Calculated properties

IrSiS [No. 14] by r2SCAN => one-dimensional rms displacement of Ir atoms at 298 K 0.051 Å, one-dimensional rms displacement of Si atoms at 298 K 0.061 Å, one-dimensional rms displacement of S atoms at 298 K 0.061 Å
BaCeN<sub>2</sub> [No. 194] by r2SCAN => one-dimensional rms displacement of Ba atoms at 298 K 0.088 Å, one-dimensional rms displacement of Ce atoms at 298 K 0.071 Å, one-dimensional rms displacement of N atoms at 298 K 0.106 Å
Bi<sub>2</sub>ZnFeO<sub>6</sub> [No. 146] by r2SCAN+U => one-dimensional rms displacement of Bi atoms at 298 K 0.080 Å, one-dimensional rms displacement of Zn atoms at 298 K 0.088 Å, one-dimensional rms displacement of Fe atoms at 298 K 0.077 Å, one-dimensional rms displacement of O atoms at 298 K 0.093 Å
rock-salt scandium nitride by r2SCAN => one-dimensional rms displacement of Sc atoms at 298 K 0.056 Å, one-dimensional rms displacement of N atoms at 298 K 0.061 Å
Co<sub>5</sub>RhO<sub>8</sub> [No. 166] by r2SCAN+U => one-dimensional rms displacement of Co atoms at 298 K 0.057 Å, one-dimensional rms displacement of Rh atoms at 298 K 0.050 Å, one-dimensional rms displacement of O atoms at 298 K 0.064 Å
CsLaS2 [R-3m] by r2SCAN+rVV10 => one-dimensional rms displacement of Cs atoms at 298 K 0.136 Å, one-dimensional rms displacement of La atoms at 298 K 0.092 Å, one-dimensional rms displacement of S atoms at 298 K 0.104 Å
BaMg(CO3)2 [R-3c] by r2SCAN => one-dimensional rms displacement of Ba atoms at 298 K 0.104 Å, one-dimensional rms displacement of Mg atoms at 298 K 0.090 Å, one-dimensional rms displacement of C atoms at 298 K 0.094 Å, one-dimensional rms displacement of O atoms at 298 K 0.138 Å
AgScTe2 [P-3m1] by r2SCAN+rVV10 => one-dimensional rms displacement of Ag atoms at 298 K 0.161 Å, one-dimensional rms displacement of Sc atoms at 298 K 0.107 Å, one-dimensional rms displacement of Te atoms at 298 K 0.100 Å
SrB2S4 [Cccm] by r2SCAN => one-dimensional rms displacement of Sr atoms at 298 K 0.105 Å, one-dimensional rms displacement of B atoms at 298 K 0.090 Å, one-dimensional rms displacement of S atoms at 298 K 0.092 Å
KP<sub>4</sub>N<sub>7</sub> [No. 62] by r2SCAN => one-dimensional rms displacement of K atoms at 298 K 0.123 Å, one-dimensional rms displacement of P atoms at 298 K 0.055 Å, one-dimensional rms displacement of N atoms at 298 K 0.075 Å
double perovskite Sr<sub>2</sub>CeIrO<sub>6</sub> by r2SCAN => one-dimensional rms displacement of Sr atoms at 298 K 0.092 Å, one-dimensional rms displacement of Ce atoms at 298 K 0.063 Å, one-dimensional rms displacement of Ir atoms at 298 K 0.055 Å, one-dimensional rms displacement of O atoms at 298 K 0.093 Å
kesterite CZTSe by r2SCAN => one-dimensional rms displacement of Cu atoms at 298 K 0.132 Å, one-dimensional rms displacement of Zn atoms at 298 K 0.117 Å, one-dimensional rms displacement of Sn atoms at 298 K 0.098 Å, one-dimensional rms displacement of Se atoms at 298 K 0.101 Å
Nd<sub>2</sub>O<sub>2</sub>(CN<sub>2</sub>) (neodymium dioxymonocyanamide) [No. 164] by r2SCAN => one-dimensional rms displacement of Nd atoms at 298 K 0.073 Å, one-dimensional rms displacement of C atoms at 298 K 0.089 Å, one-dimensional rms displacement of O atoms at 298 K 0.084 Å, one-dimensional rms displacement of N atoms at 298 K 0.105 Å
β′-Mg<sub>9</sub>Si<sub>5</sub> by r2SCAN => one-dimensional rms displacement of Mg atoms at 298 K 0.107 Å, one-dimensional rms displacement of Si atoms at 298 K 0.098 Å
CrSnRuO<sub>6</sub> [No. 102] by r2SCAN+U => one-dimensional rms displacement of Cr atoms at 298 K 0.054 Å, one-dimensional rms displacement of Sn atoms at 298 K 0.054 Å, one-dimensional rms displacement of Ru atoms at 298 K 0.049 Å, one-dimensional rms displacement of O atoms at 298 K 0.071 Å
CsNdCdTe<sub>3</sub> [No. 63] by r2SCAN+rVV10 => one-dimensional rms displacement of Cs atoms at 298 K 0.166 Å, one-dimensional rms displacement of Nd atoms at 298 K 0.120 Å, one-dimensional rms displacement of Cd atoms at 298 K 0.137 Å, one-dimensional rms displacement of Te atoms at 298 K 0.122 Å
Hf<sub>2</sub>ZrNi<sub>4</sub>Sb<sub>4</sub> [No. 121] by r2SCAN => one-dimensional rms displacement of Hf atoms at 298 K 0.062 Å, one-dimensional rms displacement of Zr atoms at 298 K 0.063 Å, one-dimensional rms displacement of Ni atoms at 298 K 0.070 Å, one-dimensional rms displacement of Sb atoms at 298 K 0.068 Å
Ca<sub>2</sub>CuO<sub>2</sub>F<sub>2</sub> [No. 139] by r2SCAN => one-dimensional rms displacement of Ca atoms at 298 K 0.082 Å, one-dimensional rms displacement of Cu atoms at 298 K 0.069 Å, one-dimensional rms displacement of O atoms at 298 K 0.090 Å, one-dimensional rms displacement of F atoms at 298 K 0.096 Å
CuMn<sub>4</sub>AlSe<sub>8</sub> [No. 216] by r2SCAN => one-dimensional rms displacement of Cu atoms at 298 K 0.116 Å, one-dimensional rms displacement of Mn atoms at 298 K 0.103 Å, one-dimensional rms displacement of Al atoms at 298 K 0.097 Å, one-dimensional rms displacement of Se atoms at 298 K 0.102 Å
BaIn2Se2S2 [Cccm] by r2SCAN+rVV10 => one-dimensional rms displacement of Ba atoms at 298 K 0.119 Å, one-dimensional rms displacement of In atoms at 298 K 0.121 Å, one-dimensional rms displacement of Se atoms at 298 K 0.120 Å, one-dimensional rms displacement of S atoms at 298 K 0.118 Å
scheelite-type YVO4 [I41/a] by r2SCAN => one-dimensional rms displacement of Y atoms at 298 K 0.067 Å, one-dimensional rms displacement of V atoms at 298 K 0.063 Å, one-dimensional rms displacement of O atoms at 298 K 0.083 Å
Suzuki-type Li<sub>6</sub>MgCl<sub>8</sub> [No. 225] by r2SCAN => one-dimensional rms displacement of Li atoms at 298 K 0.169 Å, one-dimensional rms displacement of Mg atoms at 298 K 0.113 Å, one-dimensional rms displacement of Cl atoms at 298 K 0.118 Å
GaRhF6 [R-3] by r2SCAN => one-dimensional rms displacement of Ga atoms at 298 K 0.068 Å, one-dimensional rms displacement of Rh atoms at 298 K 0.063 Å, one-dimensional rms displacement of F atoms at 298 K 0.093 Å
Ag<sub>2</sub>FeGeSe<sub>4</sub> [No. 31] by r2SCAN => one-dimensional rms displacement of Ag atoms at 298 K 0.181 Å, one-dimensional rms displacement of Fe atoms at 298 K 0.128 Å, one-dimensional rms displacement of Ge atoms at 298 K 0.113 Å, one-dimensional rms displacement of Se atoms at 298 K 0.128 Å
Na<sub>4</sub>Cd<sub>2</sub>Si<sub>3</sub>O<sub>10</sub> [No. 15] by r2SCAN => one-dimensional rms displacement of Na atoms at 298 K 0.124 Å, one-dimensional rms displacement of Cd atoms at 298 K 0.092 Å, one-dimensional rms displacement of Si atoms at 298 K 0.077 Å, one-dimensional rms displacement of O atoms at 298 K 0.106 Å
YAu<sub>2</sub>Si<sub>2</sub> [No. 139] by r2SCAN => one-dimensional rms displacement of Y atoms at 298 K 0.090 Å, one-dimensional rms displacement of Au atoms at 298 K 0.102 Å, one-dimensional rms displacement of Si atoms at 298 K 0.086 Å
Sr<sub>6</sub>TeSe<sub>2</sub>S<sub>3</sub> [No. 12] by r2SCAN+rVV10 => one-dimensional rms displacement of Sr atoms at 298 K 0.096 Å, one-dimensional rms displacement of Te atoms at 298 K 0.092 Å, one-dimensional rms displacement of Se atoms at 298 K 0.095 Å, one-dimensional rms displacement of S atoms at 298 K 0.096 Å
cinnabar-type mercury selenide by r2SCAN+rVV10 => one-dimensional rms displacement of Hg atoms at 298 K 0.152 Å, one-dimensional rms displacement of Se atoms at 298 K 0.122 Å
Ca<sub>3</sub>Ga<sub>2</sub>Sn<sub>2</sub>SiO<sub>12</sub> [No. 142] by r2SCAN => one-dimensional rms displacement of Ca atoms at 298 K 0.077 Å, one-dimensional rms displacement of Ga atoms at 298 K 0.063 Å, one-dimensional rms displacement of Sn atoms at 298 K 0.058 Å, one-dimensional rms displacement of Si atoms at 298 K 0.059 Å, one-dimensional rms displacement of O atoms at 298 K 0.075 Å
alpha-calcium pentafluoroaluminate [No. 15] by r2SCAN => one-dimensional rms displacement of Ca atoms at 298 K 0.081 Å, one-dimensional rms displacement of Al atoms at 298 K 0.075 Å, one-dimensional rms displacement of F atoms at 298 K 0.123 Å
AgCd<sub>2</sub>AlS<sub>4</sub> [No. 121] by r2SCAN => one-dimensional rms displacement of Ag atoms at 298 K 0.170 Å, one-dimensional rms displacement of Cd atoms at 298 K 0.130 Å, one-dimensional rms displacement of Al atoms at 298 K 0.102 Å, one-dimensional rms displacement of S atoms at 298 K 0.114 Å
Ca3AsBr3 [Pm-3m, #221] by r2SCAN+rVV10 => one-dimensional rms displacement of Ca atoms at 298 K 0.104 Å, one-dimensional rms displacement of As atoms at 298 K 0.089 Å, one-dimensional rms displacement of Br atoms at 298 K 0.169 Å